Computed values

1. α-cristobalite SiO2(101) with 4.9 single silanols per nm², surface O atom (bonded to Si, and to Ru of the adsorbate; 0.5 Å below the adsorbate-free surface's top heavy atom) beside the adsorbed product of the step O-Ru(C5H5)(CO)2* + H2O → O-Ru(OH)(CO)2* + CpH (earlier: RuCpEt(CO)2 binds at O-H and loses Et as C2H6), coverage 0.61 per nm²: r2SCAN ΔSCF on r2SCAN+rVV10 geometries (remark: its lab check passed, but had no case like this; the product may have lower forms) core-level O 1s binding energy (from the vacuum level of the adsorbate-free surface, calibrated to one measured line) 536.35 eV, core-level O 1s binding-energy shift (relative to the substrate's own line) -1.62 eV, initial-state part of the O 1s shift (relative to the substrate's own line) -0.75 eV, final-state (screening) part of the O 1s shift (relative to the substrate's own line) -0.87 eV
2. amorphous In-Ga-Zn oxide (In:Ga:Zn = 2:3:1), O atom (bonded to 2 In and 1 Ga at 1.95 to 2.13 Å), defect-free, quenched sample 1: r²SCAN (remark: such values missed their lab check; a learned potential made the glass) quadrupole coupling C_Q of ¹⁷O 6.01 MHz, field-gradient asymmetry η 0.28
3. gaseous CuCl2⁺, singlet, rearranged, cation of: copper dichloride: ωB97X-D3(BJ) harmonic wavenumber (mode 2 of 3 in ascending order) 194 cm-1, harmonic wavenumber (mode 3 of 3 in ascending order) 562 cm-1
4. a-Ga2O3 with interstitial O, at a site where it relaxes in charge state 0 to a peroxide ion, with O–Ga bonds of 1.95 and 2.10 Å on one O and 1.93 and 2.01 Å on the other: r²SCAN (remark: a learned potential made the glass; not checked against measurements, and a related check on crystals missed; a single hole may be bound too weakly; one site in one model) effective correlation energy U 0.47 eV
5. HfZrO4 in Pc, monoclinic, aluminum-on-hafnium substitution adjacent to the hydrogen interstitial (Al_{Hf}–H_{i}), alloy with ordered site occupancies, energetically preferred defect structure taken separately for each charge: DD-r2SCAN (remark: not checked against measurements) lowest principal value of the elastic dipole (positive if it expands the crystal) (charge 0) -9.0 eV, middle principal value of the elastic dipole (positive if it expands the crystal) (charge 0) -3.6 eV, highest principal value of the elastic dipole (positive if it expands the crystal) (charge 0) 7.3 eV
6. gaseous AlCl2⁻, singlet, anion of: aluminium dichloride: ωB97X-D3(BJ) zero-point energy 0.054 eV
7. a-HfO2 with a surface OH coverage of 6.7 per nm², reaction O-H* + MoCl5 → O-MoCl4* + HCl at a full inhibitor layer of aniline (bound by aniline + OH* → C6H6N* + H2O; 4.2 per nm²), less one molecule per cell,, in-plane cell area 1.19 nm²: optB88-vdW//r2SCAN+rVV10 (remark: not checked against measurements; its electronic state is in doubt; one patch of a glass that a learned potential made; other bonds change too) reaction energy (from the separated reactants to the adsorbed products) -1.26 eV
8. bare Mo(110), surface Mo atom (bonded to H and 10 Mo, and to S of the adsorbate; 0.1 Å above the adsorbate-free surface's top heavy atom) beside reacted HexSH (split into C6H13S (on Mo) and H (on Mo)), coverage 0.89 per nm²: r2SCAN ΔSCF on r2SCAN+rVV10 geometries (remark: its lab check passed, but had no case like this; other products may be lower) core-level Mo 3d5/2 binding energy (from the Fermi level, calibrated to one measured line) 227.88 eV, core-level Mo 3d5/2 binding-energy shift (relative to the substrate's own line) -0.02 eV, initial-state part of the Mo 3d5/2 shift (relative to the substrate's own line) 0.08 eV, final-state (screening) part of the Mo 3d5/2 shift (relative to the substrate's own line) -0.10 eV
9. transition state of the gas-phase abstraction Ir(MeCp)(cod) + OH → Ir(cyclo[C(CH2)CHCHCHCH])(cod) + H2O, doublet path; cod: 1,5-cyclooctadiene: ωB97X-D3(BJ) magnitude of the imaginary frequency 976 cm-1, total Hirshfeld charge on the first reactant's atoms 0.14 e, net spin population on the first reactant's atoms 0.37
10. Ruddlesden-Popper Sr5Ti4O13, stress-free, space group Ccc2, the ideal Ruddlesden-Popper cell's axes a ≤ b: GGA-PBEsol (remark: not checked against measurements) mean bond angle at the anions that join octahedra 175.0 degrees
11. 4H-SiC, carbon-on-silicon antisite defect adjacent to a titanium-on-silicon substitution (C_{Si}–Ti_{Si}), 4H polytype, charge 0, C1 symmetry, local vibrational mode: the highest of 5 found about its light atoms, mostly of atoms other than the defect's C, in a phonon gap: r²SCAN (remark: the defect has a further local mode, which wasn't calculated) share of the mode's kinetic energy (on a C 1.66 Å from the defect's C) 0.28, share of the mode's kinetic energy (on a C 1.70 Å from the defect's C) 0.14, share of the mode's kinetic energy (on a C 1.63 Å from the defect's C) 0.10, share of the mode's kinetic energy (on the defect's C) 0.06, share of the mode's kinetic energy (on a nearby C, the higher in share of 2 such) 0.06, share of the mode's kinetic energy (on a C 1.69 Å from the defect's C) 0.03
12. 0.25 ML O(fcc)/Ir(111)-(2×2), O atom (bonded to C and Mo) of intact adsorbed Mo(CO)6, surface concentration Γ = 0.98 nm⁻²: PBEsol ΔSCF on r2SCAN+rVV10 geometries (remark: not checked against measurements; partly dissociated, with a bond stretched by over 18%; at best metastable, as a reacted form is lower; a bond of the surface opens) core-level O 1s binding-energy shift (relative to O bonded to C in gaseous hexacarbonylmolybdenum, after adding the adsorbate-free surface's work function) -1.38 eV